- c-silicon, substitutional chromium dopant, neutral defect with 2 unpaired electrons: PBEsol (remark: from a small supercell, whose images affect the defect strongly) distance from Cr to Si (the 4 nearest Si) 2.37 Å, stretching force constant between Cr and Si (the 4 nearest Si) 7.7 eV/Å²
- an O vacancy holding two H in amorphous In-Ga-Zn oxide (In:Ga:Zn = 5:1:3): r2SCAN (remark: a learned potential made the glass; not checked against measurements; the RPA puts such levels lower in energy) standard deviation over sites of the transition level (+2/0) 0.28 eV, standard deviation over sites of the transition level (+2/0, after any downhill hop at each charge) 0.20 eV
- a-C:H (36 at.% H, C96H54), one Xe atom, at the bottleneck of one simulation cell, centered 1.63 Å from the nearest atom of the unperturbed glass, shortest guest–host contact Xe···H 2.22 Å: transition-state theory on r²SCAN+rVV10 (remark: not checked against measurements; the glass is a bond-switching model; uncertain by an order of magnitude or more; a real film may be far more permeable) log10 of the permeability in mol/(m s Pa) (that cell's, dilute gas, 25 °C) -77.0, log10 of the permeability in mol/(m s Pa) (that cell's, dilute gas, 200 °C) -53.9, log10 of the permeability in mol/(m s Pa) (that cell's, dilute gas, 400 °C) -42.3
- gas-phase reaction Mo(CH2CHCHCH2)3 → Mo(CH2CHCHCH2)2 + CH2CHCHCH2: a collision-limit estimate on r²SCAN-D4//PBE0-D3(BJ) with Lindemann falloff (remark: not checked against measurements; a ground state's spin is unsure; the products need a change of spin) log10 of an upper bound on the rate constant in s⁻¹ (300 °C, in 100 Pa of N2) 5.9